{"compound": "reactant complex of the gas-phase reaction HfCpCl3 + C6H5OH → Hf(OC6H5)CpCl2 + HCl", "system": "singlet; second reactant: a molecular model of a phenolic hydroxyl; surface modeled: an oxidised carbon mask, or a resist", "method": "PBE0-D3(BJ)//ωB97X-D3(BJ)", "remark": "not checked against measurements", "enthalpy relative to the separated reactants at 298 K [kJ/mol]": -32.4}